Task: estimate the r²SCAN result for tetragonal Mg$_{2}$TeSe in P4/mmm.
Answer: highest zone-centre vibration of the computed cell 241.5 cm⁻¹ and energy of mixing from MgSe and MgTe in the Fm-3m structure 58.31 meV/atom